With PBE, we obtain for Hf2Ni2Sn (P4/mbm) (ε_[100] = +2.25%, uniaxial) a N(E) within ~0.2 eV of EF of 0.440 states/eV per atom, an elastic strain energy of 3.704 meV atom⁻¹ and a tension-positive uniaxial stress of 3.004 GPa.
With PET-OMAD-S (machine-learned potential), we obtain for In2GaAlSb4 (Pm) ((100) in-plane biaxial strain of +1.6%) a mean atomic volume of 32.0 Å³/atom.
With PET-OMat-S+D3(BJ) (machine-learned potential), we obtain for TeSe (P3221) (-1.6% biaxial strain in the (0001) plane) (remark: without LO-TO splitting) an ω_max(Γ) of 181 cm^-1.
With PBEsol, we obtain for rhombohedral BiAlO3 (R3c) (pressure: 2.5 GPa) a theoretical Eg^dir of 2.903 eV.